DFT results

crystal & symmetry & system & functional & remark & result \\
\hline
Sn5Ge11 (tin germanide) & P1, triclinic & neutral Sn vacancy (site 1 of 5), periodic cell with 48 atoms & HSE & - & electronic density of states near the Fermi level (within about 0.4 eV) 0.137 states/eV per atom \\
TaNb4 intermetallic & I4/m, tetragonal & Mo-for-Ta substitution, 1 of 5 replaced & HSE & - & electronic density of states near the Fermi level (within about 0.4 eV) 1.124 states/eV per atom \\
corundum-type V2O3 & R-3c & Pb substituting for V, 1 in 16 & r²SCAN+rVV10 & - & electronic density of states near the Fermi level (within about 0.4 eV) 0.412 states/eV per atom; near-E_F spin polarization 99.49 %; total spin moment m_s of the cell 29 Bohr magnetons; largest single-site spin moment (m_max) 1.722 Bohr magnetons \\
Sc8Ta intermetallic & I4/mmm, tetragonal & neutral interstitial H, periodic cell with 27 atoms & r²SCAN & - & electronic density of states near the Fermi level (within about 0.4 eV) 1.358 states/eV per atom \\
Pt8CuAg intermetallic & P4/m, tetragonal & - & r²SCAN+SOC & - & electronic density of states near the Fermi level (within about 0.4 eV) 1.010 states/eV per atom \\
Sr4SbAs & P4/mmm, tetragonal & - & HSE & - & electronic density of states near the Fermi level (within about 0.4 eV) 0.420 states/eV per atom \\
Au2Ag3In2 intermetallic & C2/m, monoclinic & Cu-for-Ag substitution (next to 5 Ag, 4 Au and 3 In), 1 of 12 replaced & DFT-LDA & - & electronic density of states near the Fermi level (within about 0.4 eV) 0.261 states/eV per atom \\
CaPtPdGa2 intermetallic & I-4m2, tetragonal & neutral Ca vacancy, periodic cell with 25 atoms & SCAN+rVV10 & - & electronic density of states near the Fermi level (within about 0.4 eV) 0.419 states/eV per atom \\
Nb3Mo13 intermetallic & Pm-3m, cubic & - & HSE & - & electronic density of states near the Fermi level (within about 0.4 eV) 0.381 states/eV per atom \\
Sr3MgAg8 intermetallic & Cm, monoclinic & - & optB88-vdW & - & electronic density of states near the Fermi level (within about 0.4 eV) 0.504 states/eV per atom \\
RuNi3Pt2 intermetallic & Amm2, orthorhombic & - & r²SCAN & - & electronic density of states near the Fermi level (within about 0.4 eV) 1.121 states/eV per atom; near-E_F spin polarization -37.31 %; largest single-site spin moment (m_max) 1.128 Bohr magnetons \\
Mg2CrRh5B2 & P4/mbm & C substituting for B, 1 in 8 & GGA-PBEsol & not the ground state & electronic density of states near the Fermi level (within about 0.4 eV) 0.513 states/eV per atom; near-E_F spin polarization 49.66 %; total spin moment m_s of the cell 7.481 Bohr magnetons; largest single-site spin moment (m_max) 1.953 Bohr magnetons \\
D022 VPt3 & I4/mmm, tetragonal & Au-for-Pt substitution (site 1 of 2), 1 of 24 replaced & r²SCAN+rVV10 & - & electronic density of states near the Fermi level (within about 0.4 eV) 0.795 states/eV per atom; near-E_F spin polarization 37.16 %; total spin moment m_s of the cell 8.427 Bohr magnetons; largest single-site spin moment (m_max) 1.379 Bohr magnetons \\
La3YNi8 intermetallic & Cm, monoclinic & - & HSE & - & electronic density of states near the Fermi level (within about 0.4 eV) 0.396 states/eV per atom \\
IrGaO4 (iridium gallium oxide) & I4_1md, tetragonal & C-for-O substitution (next to 2 Ga and 1 Ir), 3.12% C doping & r²SCAN & - & electronic density of states near the Fermi level (within about 0.4 eV) 0.349 states/eV per atom \\
Ti2WGe2 (titanium tungsten germanide) & P4/mbm, tetragonal & Zr-for-Ti substitution, 1 of 12 replaced & HSE & - & electronic density of states near the Fermi level (within about 0.4 eV) 0.310 states/eV per atom \\
Hf3ZrC4 (hafnium zirconium carbide) & Pm-3m, cubic & neutral C vacancy (next to 6 Hf), periodic cell with 64 atoms & TM & doubtful: the k-mesh, or the interpolation on it, may be too coarse & electronic density of states near the Fermi level (within about 0.4 eV) 0.144 states/eV per atom \\
Sc2SbTe & P4/mmm, tetragonal & - & r²SCAN+SOC & doubtful & electronic density of states near the Fermi level (within about 0.4 eV) 0.501 states/eV per atom \\
Co3Si (cobalt silicide) & P6_3/mmc, hexagonal & - & DFT-LDA & - & electronic density of states near the Fermi level (within about 0.4 eV) 1.387 states/eV per atom \\
ZrNbTe4 (zirconium niobium telluride) & C2/m, monoclinic & - & HSE03 & - & electronic density of states near the Fermi level (within about 0.4 eV) 0.476 states/eV per atom \\
Ti3Au4 intermetallic & I4/mmm, tetragonal & neutral Au vacancy (10-fold site), periodic cell with 35 atoms & r²SCAN & - & electronic density of states near the Fermi level (within about 0.4 eV) 0.569 states/eV per atom; near-E_F spin polarization 13.81 %; total spin moment m_s of the cell 3.231 Bohr magnetons; largest single-site spin moment (m_max) 0.596 Bohr magnetons \\
CdSn7O8 (cadmium tin oxide) & Pmm2, orthorhombic & neutral O vacancy (site 2 of 5), periodic cell with 32 atoms & DFT-LDA & doubtful: the average over energy may be far from the value at the Fermi level itself, and can even change the other way & electronic density of states near the Fermi level (within about 0.4 eV) 0.096 states/eV per atom \\
Au7Cd3 intermetallic & C2/m, monoclinic & - & r²SCAN+rVV10 & - & electronic density of states near the Fermi level (within about 0.4 eV) 0.270 states/eV per atom \\
In4Sn5 intermetallic & I4/mmm, tetragonal & - & r²SCAN+rVV10 & doubtful & electronic density of states near the Fermi level (within about 0.4 eV) 0.446 states/eV per atom \\
Ta2MoPd & P4/mmm & - & GGA-PBEsol & - & electronic density of states near the Fermi level (within about 0.4 eV) 0.801 states/eV per atom \\
Nb3Au intermetallic & P4/mmm, tetragonal & Cu-for-Au substitution, 1 of 8 replaced & HSE & - & electronic density of states near the Fermi level (within about 0.4 eV) 0.740 states/eV per atom \\
WMo2VTe8 & Pmm2 & - & rVV10 & - & electronic density of states near the Fermi level (within about 0.4 eV) 0.406 states/eV per atom; near-E_F spin polarization -11.79 %; largest single-site spin moment (m_max) 0.762 Bohr magnetons \\
HfZr2N (hafnium zirconium nitride) & R-3m, rhombohedral & C-for-N substitution, 1 of 7 replaced & HSE & - & electronic density of states near the Fermi level (within about 0.4 eV) 0.691 states/eV per atom \\
Zr3RhGa5 & P31m & - & MGGAC & - & electronic density of states near the Fermi level (within about 0.4 eV) 0.377 states/eV per atom \\
Pt2Co2SiGe & P4mm & Ni substituting for Co, 12.5% Ni & r²SCAN+rVV10 & - & electronic density of states near the Fermi level (within about 0.4 eV) 0.518 states/eV per atom; near-E_F spin polarization -55.55 %; total spin moment m_s of the cell 5.572 Bohr magnetons; largest single-site spin moment (m_max) 1.428 Bohr magnetons \\
Ca2Ni2Zn intermetallic & Immm, orthorhombic & neutral Ni vacancy, periodic cell with 40 atoms & r²SCAN & - & electronic density of states near the Fermi level (within about 0.4 eV) 0.532 states/eV per atom \\
Ta3MoN2 (tantalum molybdenum nitride) & P3m1, trigonal & C-for-N substitution (next to 6 Ta), 1 of 8 replaced & HSE & - & electronic density of states near the Fermi level (within about 0.4 eV) 0.401 states/eV per atom \\